LAK predicts that trigonal Pd4 Se5 Sn1 Te5 (P3m1) (remark: doubtful: it includes the strain energy of another functional's geometry) has a ΔH_f of -0.10 eV/atom.

PBE gives HfZr2SiO8 (Pm) (remark: doubtful: it includes the strain energy of another functional's geometry) a ΔH_f of -3.13 eV/atom.

r²SCAN gives trigonal Al7 Mo1 Rh3 W1 (P312) a ΔH_f of -0.39 eV/atom.

SCAN predicts that trigonal ordered Ga0.5Al0.5Sb (P3m1) has a ΔH_f of -0.17 eV/atom.

PBE+D3(BJ) predicts that B1 germanium carbide (remark: doubtful) has a ΔH_f of 1.11 eV/atom.

SevenNet-0 (machine-learned potential) predicts that trigonal S1 Se2 Te1 Zn4 (P3m1) has a ΔH_f of -0.65 eV/atom.

PBEsol gives tetragonal Na1 Sc1 Te2 (I4/mcm) a ΔH_f of -0.96 eV/atom.

LDA predicts that hexagonal As1 B1 In1 N1 (P-6m2) has a ΔH_f of 0.41 eV/atom.